Computed values

| Compound | Space group | Method | Volume [Å³ per atom] |
|---|---|---|---|
| Li2CaOSe | P4/mmm, tetragonal | r2SCAN | 15 |